Computed values

At the DFT (r2SCAN) level, RbK2ScBr6 (R3) shows a total (electronic + ionic) dielectric constant of 5.8.
At the DFT (PBEsol) level, NaLiCdI4 (P2/m) shows a total (electronic + ionic) dielectric constant of 9.4.
At the DFT (PBEsol) level, TlHGeF6 (P1) shows a total (electronic + ionic) dielectric constant of 9.0.
At the DFT (r2SCAN) level, NaCaMgInBr6 (R3) shows a total (electronic + ionic) dielectric constant of 11.3.
At the DFT (PBEsol) level, TaNO (C2/m) (-4.5% uniaxial strain along [001], other dimensions held) shows a total (electronic + ionic) dielectric constant of 51.0.
At the DFT (r2SCAN) level, SrInO6I (P312) (on the lattice of RaInO6I) shows a total (electronic + ionic) dielectric constant of 14.5.
At the DFT (PBEsol) level, Ba4PI4Br (C2/m) (-1.6% biaxial strain in the (100) plane) shows a total (electronic + ionic) dielectric constant of 9.3.
At the DFT (PBEsol) level, ordered Mg0.5Cd0.5Se (Pmmn) (remark: doubtful) shows a total (electronic + ionic) dielectric constant of 26.8.
According to DFT (PBEsol), cotunnite-type CaCl2 (Pnma) has a total (electronic + ionic) dielectric constant of 13.7. Measurements on CaCl2 (deformed rutile, Pnnm) find a static permittivity of 10.5.
At the DFT (PBEsol) level, NaHSe (C2) shows a total (electronic + ionic) dielectric constant of 5.0.
According to DFT (PBEsol), Ga2AlBP4 (R3m) (-2.25% biaxial strain in the (11-20) plane) (remark: doubtful) has a total (electronic + ionic) dielectric constant of 11.7.
According to DFT (r2SCAN), Zn2SiTe4 (I-42m) has a total (electronic + ionic) dielectric constant of 10.4.